Calculated properties

Formula, Space group, Theory, V/N [Å^3/atom]
CuAgAu2Ga4O8, C2/m, PBEsol, 11.7
Ta2RuNiSn2, I-42d, r2SCAN+rVV10, 18.5
V5Cr, P6_3/mmc, r2SCAN+rVV10, 13.2
Ca2Cu8Sb3As, Amm2, PET-OMat-S (machine-learned potential), 17.8